Calculated properties

| compound | space group | system | theory | result |
|---|---|---|---|---|
| Ti-Zn-Sn compound Ti₂ZnSn | Pmmm | external pressure of 1.5 GPa | DFT-PBEsol | maximum distance from Ti to its first-shell neighbors 2.994 Å; relative volume change -1.230 % |
| titanium ruthenium nickel silicide TiRuNi₂Si₈ | Cmmm | external pressure of 4 GPa | DFT-PBEsol | maximum distance from Ti to its first-shell neighbors 2.540 Å; relative volume change -2.383 % |
| ordered TiGe₀.₅Si₁.₅ | P2/c | biaxially strained by +2% in the (001) plane | DFT-r2SCAN | maximum distance from Ti to its first-shell neighbors 3.269 Å; out-of-plane strain normal to (001) -0.678 % |
| Ti-Nb compound Ti₅Nb | Pmmm | biaxially strained by -2.4% in the (010) plane | DFT-PBE | maximum distance from Ti to its first-shell neighbors 2.990 Å; out-of-plane strain normal to (010) 4.936 % |
| C54 titanium disilicide | - | biaxially strained by +1.5% in the (001) plane | DFT-PBE | maximum distance from Ti to its first-shell neighbors 2.821 Å; out-of-plane strain normal to (001) -0.474 % |
| zirconium titanium nickel silicide Zr₂TiNiSi₄ | Pm | biaxially strained by -3% in the (010) plane | DFT-PBEsol | maximum distance from Ti to its first-shell neighbors 2.773 Å; out-of-plane strain normal to (010) 2.817 % |
| titanium niobium vanadium nitride TiNbVN₃ | Imm2 | - | DFT-r2SCAN | maximum distance from Ti to its first-shell neighbors 2.131 Å |
| titanium platinum palladium silicide Ti₂PtPdSi₄ | Pm | [010] axis strained uniaxially by -2% | DFT-r2SCAN | maximum distance from Ti to its first-shell neighbors 2.932 Å; avg. transverse strain εT 0.990 % |